crystal	theory	remark	relative total energy (P-4m2 phase taken as zero) [meV per atom]
M-YTaO4	DFT (PBE)	doubtful: it includes the strain energy of another functional's geometry	-230.6